First-principles data

[r2SCAN+U] FeK2F6 in C2/m: electrons per atom (filled shells, K 3p) = 6.0, band centre from the valence band top (filled shells, K 3p) = -10.32 eV, electrons per atom (filled shells, Fe 3d) = 5.4, band centre from the valence band top (filled shells, Fe 3d) = -5.89 eV, electrons per atom (filled shells, F 2p) = 5.6, band centre from the valence band top (filled shells, F 2p) = -2.59 eV
[r2SCAN] AlCuPdZr in P63mc: electrons per atom (filled shells, Zr 4d) = 3.0, band centre from the Fermi level (filled shells, Zr 4d) = -2.38 eV, electrons per atom (filled shells, Pd 4d) = 9.2, band centre from the Fermi level (filled shells, Pd 4d) = -4.05 eV, electrons per atom (filled shells, Cu 3d) = 9.7, band centre from the Fermi level (filled shells, Cu 3d) = -3.52 eV
[r2SCAN] Y2Cu2Ga in Immm: electrons per atom (filled shells, Y 4d) = 2.1, band centre from the Fermi level (filled shells, Y 4d) = -2.06 eV, electrons per atom (filled shells, Cu 3d) = 9.7, band centre from the Fermi level (filled shells, Cu 3d) = -3.46 eV, electrons per atom (filled shells, Ga 4s) = 1.2, band centre from the Fermi level (filled shells, Ga 4s) = -6.70 eV
[r2SCAN] Cu4Au4Al3 in I4/mmm: electrons per atom (filled shells, Cu 3d) = 9.8, band centre from the Fermi level (filled shells, Cu 3d) = -2.99 eV, electrons per atom (filled shells, Au 5d) = 9.6, band centre from the Fermi level (filled shells, Au 5d) = -5.63 eV, electrons per atom (filled shells, Al 3p) = 2.5, band centre from the Fermi level (filled shells, Al 3p) = -4.72 eV